Calculations on AlRhF6 (R-3) with HSE06 hybrid DFT yield an electron band mass of 2.74 m0.
With HSE06 hybrid DFT, we obtain for AgCuCdGeSe$_{2}$S$_{2}$ (C2) an electron band mass of 0.14 m0.
Calculations on NaInSnO4 (I-4) with DFT (PBEsol) yield an electron band mass of 0.38 m0.
Calculations on BiRhI$_{6}$ (C2) with HSE06+D3(BJ) yield an electron band mass of 0.96 m0.
With AM05, we obtain for Mg7S2Se3Te2 (R3m) an electron band mass of 0.21 m0.
With DFT (PBEsol), we obtain for LiCa$_{2}$AsO (P4/mmm) an electron band mass of 0.15 m0.
With r2SCAN+D3(BJ)-ATM, we obtain for Rb$_{2}$NbSeBr$_{5}$ (I4mm) (remark: doubtful) an electron band mass of 1.38 m0.
With r2SCAN+rVV10, we obtain for gallium indium aluminum oxide (GaInAl2O6) (P-3m1) an electron band mass of 0.30 m0.
With r2SCAN+SOC, we obtain for ordered Hg$_{0.5}$Zn$_{0.5}$S (Pmn2$_{1}$) an electron band mass of 0.11 m0.
Calculations on ScAsS4 (P-1) with r2SCAN+D3(BJ)-ATM yield an electron band mass of 1.01 m0.
Calculations on Na2HgBr2I2 (P1) with TM yield an electron band mass of 0.50 m0.
Calculations on Sc$_{2}$AlGaN$_{4}$ (C2/m) with vdW-DF3-opt2 (remark: doubtful) yield an electron band mass of 0.46 m0.